DFT results

Crystal & Space group & Case & Functional & Remark & Result \\
\hline
amorphous SiO$_2$ with a surface OH density of 4.1 nm⁻² & - & band of the Si-O stretch of O bonded to Hf and Si (one mode per cell) at the reacting site after the step O-H* + Hf(NEtMe)4 → O-Hf(NEtMe)3* + HNEtMe, computational cell 1.5 nm² in area & r2SCAN+rVV10 & such values missed their lab check in r2SCAN+rVV10; one small patch, and a learned potential made the glass; the product may have lower forms & harmonic vibrational wavenumber ν̃ 1073 cm-1 \\
gaseous PHBr⁻ & - & singlet, anion of: bromohydridophosphorus & ωB97X-D3(BJ) & - & harmonic vibrational frequency of mode 1 of 3 (ascending order) 340 cm-1; harmonic vibrational frequency of mode 2 of 3 (ascending order) 807 cm-1; harmonic vibrational frequency of mode 3 of 3 (ascending order) 2364 cm-1 \\
H-passivated 4H-SiC(0001) with one H per top-layer Si atom & - & band of the Si-H stretch of SiH bonded to three C (4 modes per cell) at the reacting site before the step Si-H* + SiMe3(NMe2) → Si-SiMe3* + HNMe2, computational cell 1.0 nm² in area & DFT-PBEsol & - & intensity-weighted average harmonic wavenumber 2117 cm-1 \\
monoclinic zirconium oxide & No. 14 & nearest-neighbor La$_\text{Zr}$–H$_\text{i}$ pair, charge -2, C1 symmetry, local vibrational mode: the highest of 3 & DFT-r2SCAN & - & ω$_{harm}$ 1307 cm-1; harmonic vibrational frequency (72-site supercell, single k-point) 1259 cm-1; harmonic wavenumber with deuterium substituted for the hydrogen atom of the defect 942 cm-1 \\
beta-gallia & - & nearest-neighbor Be$_\text{Ga}$–H$_\text{i}$ pair, charge 0, at a 4-fold site of Ga, Cs symmetry, local vibrational mode: the highest of 3, mainly a stretch of O-H & DFT-r2SCAN & - & ω$_{harm}$ 3670 cm-1; harmonic wavenumber with deuterium substituted for the hydrogen atom of the defect 2669 cm-1; harmonic vibrational frequency with ¹⁸O substituted for ¹⁶O at an O site 0.97 Å from the defect H atom 3659 cm-1 \\
gallium(III) arsenide & - & nearest-neighbor S$_\text{As}$–Si$_\text{As}$ pair, charge 0, Cs symmetry, local vibrational mode: the 3rd highest of 3, mainly a stretch of Ga-Si & DFT-r2SCAN & - & ω$_{harm}$ 381 cm-1; harmonic vibrational frequency (64-site supercell, single k-point) 384 cm-1; ω$_{harm}$ (defect ²⁸Si → ³⁰Si) 371 cm-1 \\
monoclinic hafnium dioxide & No. 14 & nearest-neighbor C$_\text{O}$–C$_\text{O}$ pair, charge 0, at a 4-fold site of O and a 3-fold site of O, C1 symmetry, local vibrational mode: the only one, mainly a stretch of C-C & HSE06 at r2SCAN's lattice & its lab check passed, but had no case like this & ω$_{harm}$ 1362 cm-1 \\
clean Al(111) & - & band of the Al-Cl stretch of Cl bonded to Al (one mode per cell) at the reacting site after the step HfCl4 → HfCl3* + Cl*, computational cell 1.1 nm² in area & rev-vdW-DF2 & such values missed their lab check in r2SCAN+rVV10; the product may have lower forms & harmonic vibrational wavenumber ν̃ 425 cm-1 \\